α-quartz SiO2(0001) slab terminated with 9.7 fluorine atoms per nm², etch step (*O)SiF3 + HF(g) + HF(g) → *OH + HF(g) + SiF4(g) (HF breaking the last Si-O back bond, with a second HF as the proton's relay; once the site has reacted with 1 HF), 1.44 nm² supercell
functional: HSE06-D3(BJ)//r2SCAN+rVV10 with a CCSD(T) cluster correction
remark: r2SCAN+rVV10 missed its lab check on barriers; a higher saddle may lie on the way; a lower adsorbed state, with the proton already passed, may exist; the saddle covers only a later part of the step
E(TS) − E(adsorbed reactants): 1.58 eV

H-terminated Si(100)-(2×1), one H per surface dimer atom, reaction Si-H* + SiH3Cl → Si-SiH3* + HCl, 1.18 nm² surface unit cell
functional: r2SCAN+rVV10
remark: this method missed its lab check on barriers
ETS − EIS, with the adsorbed state as initial state (IS): 1.83 eV
ΔETS (vs. separated reactants): 1.57 eV